Computed values

* Sb₃Se₂ (space group C2/m): r2SCAN+D4 exfoliation energy 26.2 meV/Å²
* 1T-tantalum(IV) telluride (space group P3̄m1): r2SCAN+rVV10 exfoliation energy 23.4 meV/Å², exfoliation energy without the dispersion term 6.17 meV/Å²
* CrSiSe₃ (space group R3̄): r2SCAN+rVV10 exfoliation energy 18.4 meV/Å²
* 2H-molybdenum(IV) telluride: optB86b-vdW exfoliation energy 25.9 meV/Å²
* GST-124 (space group R3m): r2SCAN+D4 exfoliation energy 17.0 meV/Å², exfoliation energy without the dispersion term 5.96 meV/Å²
* Bi₂CaTe₄ (space group R3̄m): r2SCAN+rVV10 exfoliation energy 18.1 meV/Å², exfoliation energy without the dispersion term 4.29 meV/Å²
* V₂O₅H₃ (space group Cm): r2SCAN+U+rVV10 exfoliation energy 77.2 meV/Å²
* CdI2-type zirconium(IV) selenide: r2SCAN+rVV10 exfoliation energy 19.1 meV/Å², exfoliation energy without the dispersion term 4.41 meV/Å²
* Hf₃Se₂ (space group I4/mmm): r2SCAN+rVV10 exfoliation energy 31.57 meV/Å²
* Ge₃AsP₂ (space group C2/m): r2SCAN+rVV10 exfoliation energy 18.5 meV/Å², exfoliation energy without the dispersion term 3.71 meV/Å²
* 1T-titanium(IV) telluride: vdW-DF-cx exfoliation energy 29.4 meV/Å²
* TaTeS (space group P2₁/m): r2SCAN+rVV10 exfoliation energy 24.3 meV/Å²